DFT results

Crystal; Space group; System; Method; Result
La₄MnOS₆; #186; -; r2SCAN and HSE06; "C11 122 GPa; C12 57.3 GPa; C13 45.2 GPa; C33 123 GPa; C44 23.8 GPa"
La₂Te₄O₁₁; #15; absolute temperature 600 K; r2SCAN; "median heat-carrier MFP 8.4 nm; median v_g (heat carriers) 2.0 km/s; median relaxation time of heat-carrying phonons 3.4 ps"